Calculated properties

monoclinic zirconium oxide in P21/c, monoclinic, iron diffusing interstitially, triply positive, unpaired electrons: 3 by hybrid DFT (HSE06) (remark: If the spin changes on the way, to 5 unpaired electrons, the barrier in r2SCAN could be as low as 2.87 eV; If the spin changes on the way, to 5 unpaired electrons, the barrier in HSE06 could be as low as 2.59 eV) => Em along [1 0 1] 2.95 eV